marcasite-type FeSe2
functional: optB88-vdW
spin moment per Fe atom: 0.00 μB